We ran r2SCAN+rVV10 on the (1 0 0) surface plane of orthorhombic Pb₅Se₂Te₃ (space group Immm) (6.7 Å thin film) (remark: doubtful: the cells may differ in a second way, such as a distortion that only some of them made, so their differences needn't come from the stated change) and found that its surface energy σ is 0.57 J m⁻².

We ran DFT-HSE06 on a sheet of WMoS3Se (remark: doubtful) and found that its IP is 5.85 eV.

When a V_{Br} (q = 0) center (next to 1 Hg) in tetragonal Cs₂PtHgBr₆ (space group I4/mmm) (30-atom host supercell) is calculated with DFT-PBEsol, the calculated widest band gap in the vicinity of the Fermi level is 0.224 eV and the calculated gap between the highest occupied and lowest unoccupied levels is 0.000 eV.

We ran DFT-r2SCAN on the (1 0 0) surface plane of tetragonal Ti₂PdNi₂ (space group P4/mbm) (6.7 Å thin film) and found that its nearest-neighbor distance averaged over all atoms is 2.447 Å, its slab thickness between the outermost nuclei is 5.241 Å and its separation of the closest pair of atoms is 2.347 Å.

When Al substituting for Zn (4-fold site) in Ba2AgZn3Sb4 (space group C222) (1 in 9) is calculated with DFT-PBEsol, the DOS within ~0.4 eV of E_F is 0.261 states/eV per atom.

When the (101̄0) surface plane of hexagonal LaCuIn (space group P6̄2m) (12.9 Å thin film) is calculated with BEEF-vdW, the electron work function is 3.04 eV.

We ran DFT (LDA) on an I_{Te} center (next to 3 Sn) in trigonal HfSnSe₂Te₂ (space group P3m1) (on 1 of 8 sublattice sites) and found that its DOS within ~0.4 eV of E_F is 0.274 states/eV per atom.

We ran DFT-r2SCAN on a neutral Zn vacancy (site 2 of 2) in MgHfRh4Zn2 (space group P4/mmm) (32-atom cell) and found that its DOS within ~0.4 eV of E_F is 0.434 states/eV per atom.

We ran DFT-PBEsol on orthorhombic LaCuO₃ (space group Ama2) (remark: without LO-TO splitting) and found that its highest optical phonon frequency at Γ is 651 cm⁻¹.

We ran PET-OMAD-S (machine-learned potential) on tetragonal Sc₄Hf₄BiAs₃ (space group I4mm) and found that its volume is 20.4 Å³ per atom.

When a sheet of InSbSe3 is calculated with DFT-r2SCAN (remark: doubtful), the IP is 5.50 eV.

We ran DFT-PBEsol on a Sb_{Se} center in tetragonal BeCu₂GeSe₄ (space group I4̄2m) (on 1 of 16 sublattice sites) and found that its DOS within ~0.4 eV of E_F is 0.231 states/eV per atom.

When orthorhombic Nb₈Al (space group Fmmm) is calculated with rev-vdW-DF2, the DOS within ~0.4 eV of E_F is 1.071 states/eV per atom.

We ran DFT-PBEsol on the (112̄0) surface plane of rhombohedral IrNiSi₄ (space group R3̄m) (5.9 Å thin film) and found that its DOS within ~0.2 eV of E_F is 0.506 states/eV per atom.

When Ta2IrCo2 (space group P4/mbm) is calculated with PET-OMat-S (machine-learned potential), the volume is 14.1 Å³ per atom.

We ran DFT-r2SCAN on a Ge_{Al} center in orthorhombic InAlPAs (space group I2₁2₁2₁) (on 1 of 8 sublattice sites) and found that its lattice parameter along the a axis is 5.818 Å, its cell length b is 5.819 Å, its c-axis lattice parameter is 11.51 Å, its ⟨d_NN⟩ (dopant site, 4-fold coordination) is 2.469 Å and its change in average atomic volume is 0.854 %.

We ran DFT-r2SCAN on a K_{Ca} center (site 1 of 2) in rhombohedral Ca₂RuAgO₆ (space group R3) (on 1 of 14 sublattice sites) and found that its net μ_spin per cell is 6 Bohr magnetons and its largest single-site spin moment (m_max) is 1.270 Bohr magnetons.

We ran DFT (LDA) on B2 CoFe (space group Pm3̄m) and found that its DOS within ~0.4 eV of E_F is 1.027 states/eV per atom, its spin polarization near E_F is -68.79 % and its largest single-site spin moment (m_max) is 2.762 Bohr magnetons. As measured, CoFe (Pm-3m) has an ordered moment of 2.9 μB (for Fe, ordered alloy, neutron diffraction and magnetometer).

When the (112̄0) surface plane of rhombohedral VPd₂Au (space group R3m) (6.9 Å thin film) is calculated with MACE-MPA-0 (machine-learned potential), the surface energy σ is 1.38 J m⁻².

We ran DFT-r2SCAN on Mg4Mo3WN8 (space group Imm2) and found that its harmonic mean of the directional hole effective masses is 0.410 m_e and its ΔH_mix relative to MgMoN₂ (P63/mmc) and MgWN₂ (P63/mmc) is -1.772 meV atom⁻¹.

When the (1 0 0) surface plane of orthorhombic BeZn₂Te₃ (space group Imm2) (8.4 Å thin film) is calculated with SevenNet-0 (machine-learned potential), the surface energy σ is 0.25 J m⁻².

When the (1 1 0) surface plane of tetragonal Zr₄NbPd₃ (space group P4/mmm) (4.8 Å thin film) is calculated with DFT-PBEsol, the electron work function is 3.87 eV.

We ran DFT-PBEsol on a neutral Rh vacancy in LaRh4Ge2 (space group P42/mnm) (28-atom cell, from the pure elements) and found that its defect formation energy is 1.99 eV.

When orthorhombic HfZrTa₂Sn₂ (space group Fmm2) is calculated with DFT-r2SCAN, the compression modulus is 140 GPa.

We ran PBEsol+U on a Baᵢ (q = 0) center in triclinic BaCrP₂O₇ (space group P1̄) (44-atom host supercell) and found that its net μ_spin per cell is 18 Bohr magnetons and its largest single-site spin moment (m_max) is 4.577 Bohr magnetons.

When rhombohedral FeCo₃Si₄ (space group R3) is calculated with DFT-PBEsol, the DOS within ~0.4 eV of E_F is 0.613 states/eV per atom, the spin polarization near E_F is -20.54 % and the largest single-site spin moment (m_max) is 0.371 Bohr magnetons.

We ran DFT-HSE06 on MgZr5ScSn (space group Amm2) and found that its calculated bandgap is 0.00 eV.

When a V_{Ti} (q = 0) center (8-fold site) in tetragonal Ti₃Co₅B₂ (space group P4/mbm) (40-atom host supercell) is calculated with r2SCAN+rVV10, the DOS within ~0.4 eV of E_F is 0.510 states/eV per atom.

When a film with its surfaces parallel to the (001) planes of YAl (thickness of about 11 Å, with substitution of the outermost Al by In) is calculated with HISS, the calculated bandgap is 0.00 eV.

When the (101̄0) surface plane of hexagonal Hf₂CrB₆ (space group P6/mmm) (18.4 Å thin film) is calculated with DFT-PBEsol, the net magnetization is 0.13 μB/atom.

When a Zn_{Al} center in rhombohedral Rh₃Ga₂Al₂ (space group R3̄m) (on 1 of 8 sublattice sites) is calculated with DFT-r2SCAN, the DOS within ~0.4 eV of E_F is 0.406 states/eV per atom.

We ran DFT-PBEsol on the (112̄0) surface plane of trigonal RbK₅P₂ (space group P3m1) (5.7 Å thin film) (remark: doubtful: the gap is so narrow that the bands may be crossed or inverted) and found that its calculated lowest direct bandgap is 0.077 eV.